1. O dangling bond (backed by one Si) with added H near the interface of amorphous SiO2 on monolayer MoS2, at a depth of 0.5 Å in amorphous SiO2 from interface 1: HSE06+D3(BJ) (remark: one site in one model; includes a wider rearrangement of the stack; a lower structure may be missing; this method missed its lab check) passivation reaction energy (negative = exothermic) with H2 molecules as the reservoir, EF at mid-gap of monolayer MoS2 -2.52 eV
2. complex of one oxygen vacancy and 2 hydrogen atoms near the a-HfO2/a-Al2O3 interface, at a depth of 0.1 Å in amorphous Al2O3 from interface 1: r2SCAN (remark: one site in one model; a lower structure may be missing; the passivant doesn't stay bonded at the defect; includes a wider rearrangement of the stack; not checked against measurements) E_reaction (passivation, H2 reservoir) at EF = E_midgap of amorphous HfO2, negative for exothermic -0.07 eV
3. Si on Zn's site with added H near the interface of amorphous Al2O3 on ZnO(11-20), located in ZnO, interface 1 at a distance of 2.4 Å: HISS (remark: one site in one model; not checked against measurements) passivation energy referenced to molecular H2 (negative = exothermic, EF at mid-gap of ZnO) -0.54 eV
4. S on Si's site with added H near the interface of Si4O5N2 on Si(001), 2.9 Å into the Si from interface 1: HSE06 (remark: one site in one model; not checked against measurements) energy of the passivation reaction with respect to free H2 molecules, for a Fermi level at the center of the Si bandgap (negative values exothermic) -0.68 eV
5. N substituting for O, with H added, near the a-SiO2/a-InGaZnO4 interface, at a depth of 1.1 Å in amorphous InGaZnO4 from interface 2: HSE06 (remark: one site in one model; includes a wider rearrangement of the stack; an unsure charge correction; the passivant doesn't stay bonded at the defect; not checked against measurements) E_reaction (passivation, H2 reservoir) at EF = E_midgap of amorphous InGaZnO4, negative for exothermic -0.94 eV
6. an N dangling bond (backed by two Si) with added H near the interface of Si3N4 on the polar faces of GaN, 4.6 Å into the amorphous Si3N4 from interface 2, the N face, (000-1), of GaN against Si3N4: r2SCAN (remark: one site in one model; a lower structure may be missing; not checked against measurements) passivation energy referenced to molecular H2 (negative = exothermic, EF at mid-gap of GaN) -1.95 eV
7. Pt_Si associated with H near the HfO2/SiO2/Si0.75Ge0.25(001) interface, Si0.75Ge0.25 strained to Si, 3.1 Å into the Si0.75Ge0.25 from interface 1, its upper (001) face against SiO2: HISS (remark: one site in one model; not checked against measurements) passivation energy referenced to molecular H2 (negative = exothermic, EF at mid-gap of Si0.75Ge0.25) -0.21 eV
8. near-interface V_O–H defect in the m-HfO2(001)/a-SiO2 stack, distance to interface 2 = 0.8 Å, in m-HfO2: HISS (remark: one site in one model; the defect moves or rebonds away from this site; the passivant doesn't stay bonded at the defect; includes a wider rearrangement of the stack; its depth differs with its charge; not checked against measurements) passivation reaction energy (negative if exothermic) exchanging atoms with H2 molecules (Fermi level at mid-gap of monoclinic HfO2) -0.38 eV
9. P on Si's site with added H near the interface of HfO2/SiO2 on Si(001), in the silicon, 2.1 Å away from interface 1 with SiO2, top (001) face: HSE06 (remark: one site in one model; includes a wider rearrangement of the stack; not checked against measurements) energy of the passivation reaction with respect to free H2 molecules, for a Fermi level at the center of the Si bandgap (negative values exothermic) -0.67 eV